Computed values

Formula & Space group & Case & Method & Remark & Result \\
\hline
Mo$_3$Al & Pm$\bar{3}$n & interstitial B, lowest-energy site, B coordinated by 5 Mo and 2 Al, referenced to α-rhombohedral B & PBEsol on rescaled r2SCAN geometries & not checked against measurements & solution energy (without zero-point energy) 2.48 eV \\
one sulfur atom introduced into the amorphous W$_2$N structure & - & in one cell, at the highest saddle of the easiest endless path, with nearby atoms W 2.29, W 2.35, W 2.38, W 2.40, W 2.40, N 2.48, N 2.59 Å away, without zero-point energy & r2SCAN & not checked against measurements; a site's energy may be too low, if the glass itself settled; the glass itself settled at a saddle, which makes this unsure; a cell of the glass isn't fully settled; the settled glass's own saddles weren't calculated, which makes the barrier unsure; a most stable site has a host atom moved to another place, and a lower one may have been missed; for H in metallic glasses such barriers are mostly above the measured ones; a learned potential made the glass & activation energy of diffusion 4.25 eV \\
sapphire (aluminum(III) oxide) & - & N at the O position complexed with an O vacancy defect, total magnetic moment 1 μB for q = 0 and 0 μB for q = -1 & HISS & such barriers missed their lab check, and real ones can be far lower & classical capture barrier from the configuration-coordinate curves (electron capture at charge 0) 1.05 eV; Marcus capture barrier (electron capture at charge 0) 0.77 eV; Marcus capture barrier (hole capture at charge -1) 1.98 eV \\
reaction Ni(iPr-dad)2(g) + 9 HCHO(g) → Ni(s) + 7 CH3CCH(g) + 4 HCN(g) + 9 H2O(g) & - & iPr-dad: 1,4-diisopropyl-1,4-diazabutadiene & RPBE//rev-vdW-DF2 & this method missed its lab check, putting depositions too far uphill & electronic reaction energy 6.76 eV; reaction free energy with each gas at 1 bar (200 °C) -1.96 eV; reaction free energy with each gas at 1 bar (300 °C) -3.66 eV; reaction free energy with each gas at 1 bar (400 °C) -5.35 eV \\
α-AlF$_3$(01$\bar{1}$2) at its sixfold-coordinated site & - & ligand transfer F* + AlCl(CH3)2 → CH3* + AlFCl(CH3), which hands CH3 to a top Al atom (originally bonded to 6 F; already with 1 CH3 in place of as many F), surface unit cell of 1.92 nm² & r2SCAN+rVV10 & - & C-Al distance at the transition state (a bond that the reaction forms) 2.66 Å; Al-F distance at the transition state (a bond that the reaction forms) 1.95 Å; Al-C distance at the transition state (a bond that the reaction breaks) 2.01 Å; F-Al distance at the transition state (a bond that the reaction breaks) 3.50 Å; lower bound on the transition state's imaginary frequency 92 cm-1 \\
diffusion of the N self-interstitial along the (10-11) twin boundary in WC-type TaN & - & - & r2SCAN & not checked against measurements & segregation energy from the same defect in bulk TaN (negative if bound) -3.90 eV \\
P-4m2 Si$_3$Ge with 3.8×10²⁰ Bi atoms/cm³ occupying 3.12% of the Ge positions & - & ordered alloy supercell, periodic charge-neutral doping, pristine r2SCAN lattice constants, SOC not included & TASK on r2SCAN geometries & the same calculation in HSE06 missed its lab check & theoretical change in the band gap on doping (between the host-like band edges) -0.150 eV \\
wurtzite AlN co-doped with B (12.5% of cation sites) and Gd (12.5% of cation sites) & - & σ = 0, Al$_{36}$B$_6$Gd$_6$N$_{48}$ SQS (one configuration), lowest path found for P reversal of 48 f.u., no constraint on the path & LDA & not checked against measurements & switching barrier 36.8 meV per formula unit \\
osmium & P6$_3$/mmc & Be_Os at the (0001) I2 stacking fault & r2SCAN & not checked against measurements; the reference site may not be converged & segregation energy (on the site nearest the fault plane, negative if bound) -0.294 eV \\
Mg on the Hf site of an amorphous HfO$_2$ film stacked between Ru(0001) electrodes & - & 2.9 Å from the outermost atomic plane of the electrode at interface 1, coordinated by 5 O and 3 Ru, 10.5×10¹³ cm⁻² & r2SCAN & one site in one model; includes a wider rearrangement of the stack; not checked against measurements & formation energy at the electrode's Fermi level (against hcp Mg and hcp Hf) 2.13 eV \\
HfZrO4 & P-1 & Pd on Zr's site, an ordered alloy & DD-RSH-CAM & a further charge may be stable & highest stable charge 0.00 e; lowest stable charge -4 e \\
amorphous In-Zn oxide (In:Zn = 1:2) & - & Zn atom (bonded to 4 O; 3.04 Å from the defect) at an O vacancy holding two H (charge 0; as two H on metals; the missing O was bonded to 2 In and 2 Zn; nearest metals Zn at 1.9 Å, In at 2.4 Å, Zn at 2.6 Å, In at 2.8 Å and Zn at 3.0 Å) & r2SCAN & not checked against measurements; a learned potential made the glass; with the core hole its sign may differ & initial-state Zn 1s binding-energy shift (relative to its element's mean in the defect-free film) 0.00 eV; initial-state Zn 1s binding-energy shift (relative to the same atom without the defect) -0.16 eV \\
amorphous In-Ga-Zn-O (In:Ga:Zn = 3:1:2) & - & Zn atom (neighbours O at 1.91, 1.98 and 2.00 Å; H at 1.67 Å; nearest metal Zn at 2.86 Å; 1.67 Å from the defect) at an O vacancy holding one H (charge -1; as H on metal; the missing O was bonded to 1 In and 2 Zn; nearest metals Zn at 1.8 Å, In at 1.9 Å, Zn at 1.9 Å, In at 3.1 Å and Ga at 3.5 Å) & HSE06 ΔSCF on r2SCAN geometries & not checked against measurements; a learned potential made the glass; it may ionize in a larger cell; metals trap two of the electrons, and in HSE06 such forms are almost never as stable as charge +1; without the cell's charged background, about 0.2 eV higher per unit of positive charge & core-level Zn 2p binding-energy shift (relative to its element's mean in the defect-free film) -0.05 eV \\
molybdenum & Im$\bar{3}$m & ordered alloy formed by replacing 1 out of every 16 Mo atoms with Ru, Mo$_{15}$Ru (Pm-3m), neutral cell, [100] uniaxial tension with lateral and shear stresses relaxed & r2SCAN & - & distance between the Mo-Mo neighbours that the load stretches most (at 11.2% tensile strain) 3.551 Å; distance between the Mo-Mo neighbours that the load stretches most (at 12.5% tensile strain) 3.601 Å; distance between the Mo-Mo neighbours that the load stretches most (at 13.8% tensile strain) 3.647 Å; distance between the Mo-Mo neighbours that the load stretches most (at 15% tensile strain) 3.672 Å \\
monoclinic hafnium(IV) oxide & P2$_1$/c & Y at the Hf position complexed with interstitial H, charge -1, spin 1/2, about C1 symmetry, nucleus: Hf with 7 O at 2.04 to 2.26 Å, 5.64 Å from the atom with the most spin & HSE06 & hardly checked against measurements for such a metal; this charge is never the stable one; the orbital term is left out, and may be large; the isotropic part lacks core polarization & isotropic ¹⁷⁷Hf hyperfine coupling a 16.1 MHz; axial ¹⁷⁷Hf hyperfine coupling b (A∥ = a + 2b) -0.40 MHz \\
tetragonal strontium titanium trioxide & I4/mcm & Cr at the Ti position, charge -1, spin 3/2, about C1 symmetry, nucleus: O with 1 Ti at 1.90 Å, 1 Cr at 1.97 Å and 3 Sr at 2.65 to 2.75 Å, 1.97 Å from the atom with the most spin, mean of 3 alike & HSE06 & some of the distortion may be the host's own; its structure isn't quite that of the measured centre & net p spin on the atom (in its PAW sphere) 0.001 electrons \\
HfO$_2$/Si(001) stack & - & O atom (bonded to 3 Hf at 2.02 to 2.08 Å; 2.7 Å from the defect's centre; 3.5 Å into the amorphous HfO2 from the interface) at an O vacancy (charge +2; 5.3 Å into the amorphous HfO2 from the interface) in a stack & HSE06 ΔSCF & atoms' shifts narrowly missed their lab check; one small model of the interface; includes a wider rearrangement of the stack; atoms move off their sites; the defect has rebonded away from its first site; not converged with the cell's size & core-level O 1s binding-energy shift (relative to the mean line inside the amorphous HfO2 without the defect) 0.49 eV \\
a-InGaO (In:Ga = 1:1) & - & In atom (bonded to 6 O; to 5 O without the defect; 2.61 Å from the defect) at interstitial H (charge -1; as a hydroxyl; nearest metals Ga at 2.6 Å, In at 2.6 Å, In at 2.6 Å, Ga at 3.1 Å and In at 3.2 Å) & HSE06 on r2SCAN geometries & such values missed their lab check, which had only other elements; a learned potential made the glass; it may ionize in a larger cell; metals trap two of the electrons, and in HSE06 such forms are almost never as stable as charge +1; includes a lasting rearrangement of the glass & quadrupole coupling C_Q of ¹¹⁵In 197 MHz \\
reaction Al(iPr-amd)Cl* → Al(iPr-amd)* + Cl* on Al/Cu-terminated η2-CuAl(001) (axes b < c < a) & - & iPr-amd: N,N'-diisopropylacetamidinate & harmonic transition-state theory on RPBE//rev-vdW-DF2 & - & log10 of the forward rate constant in s⁻¹ (200 °C) 8.2; log10 of the forward rate constant in s⁻¹ (300 °C) 9.3; log10 of the forward rate constant in s⁻¹ (400 °C) 10.1; log10 of the backward rate constant in s⁻¹ (300 °C, per site at unit coverages) 8.9 \\
the reaction RuCl* + H* → Ru* + HCl* on Al/Ru-terminated RuAl(110) & - & - & r2SCAN+rVV10//rev-vdW-DF2 & this method puts whole depositions too far uphill; the slab's lower magnetic state isn't used & reaction energy (each species adsorbed separately) 2.07 eV \\
O vacancy holding one H in amorphous Ga-Sn oxide (Ga:Sn = 1:1) & - & mean across sites & DD-PBE0 & a learned potential made the glass; not checked against measurements & reaction energy per H of filling the vacancy from H2 gas (negative if favourable) (charge 0 when empty and +1 when filled, Fermi level at the conduction band minimum) 0.17 eV; reaction energy per H of filling the vacancy from H2 gas (negative if favourable) (charge +2 when empty and +1 when filled, Fermi level at the conduction band minimum) -0.92 eV \\
reaction CpH* → (Cp)* + H* on Si-terminated HfSi(210) (axes b < c < a) & - & - & harmonic transition-state theory on rev-vdW-DF2 & this method missed its lab check on barriers; the saddle is mainly another motion than the bond's breaking & log10 of the forward rate constant in s⁻¹ (200 °C) 9.2; log10 of the forward rate constant in s⁻¹ (300 °C) 9.9; log10 of the forward rate constant in s⁻¹ (400 °C) 10.4; log10 of the backward rate constant in s⁻¹ (300 °C, per site at unit coverages) 3.0; log10 of the reaction probability per collision from the gas (300 °C) 0.0 \\
zinc-blende Ge$_{0.5}$Si$_{0.5}$ & F$\bar{4}$3m & interstitial Cr, ordered cell, 1 × 10²⁰ defects per cm³, each with charge +1 and 5 unpaired electrons, no phonon scattering by free carriers & r2SCAN + T-matrix and Boltzmann transport & this method missed its lab check on dopants that give free carriers; leaves out scattering by the defect's spin or reorientation; the real, disordered material conducts heat much less well & mean phonon-defect scattering rate from the force-constant change alone (0.5 THz) 0.0024 ns⁻¹; mean phonon-defect scattering rate from the force-constant change alone (1 THz) 0.037 ns⁻¹; mean phonon-defect scattering rate from the force-constant change alone (1.5 THz) 0.20 ns⁻¹; mean phonon-defect scattering rate from the force-constant change alone (2 THz) 0.84 ns⁻¹; mean phonon-defect scattering rate from the force-constant change alone (3 THz) 14 ns⁻¹; mean phonon-defect scattering rate from the force-constant change alone (4 THz) 22 ns⁻¹ \\
Ru(CH2CHCHCH2)(PhEt) adsorbed on Ru(0001) precovered with 7.5 CO per nm² & - & 1.59 nm² cell, PhEt: ethylbenzene & rev-vdW-DF2 & this method missed its lab check on clean surfaces; an adsorbate's ring lies on the surface, and has nearly left its metal; an adsorbed state may be short-lived; a bond is so stretched that an adsorbate may be little more than its pieces & change in adsorption energy from the clean surface (positive if weaker) 1.36 eV \\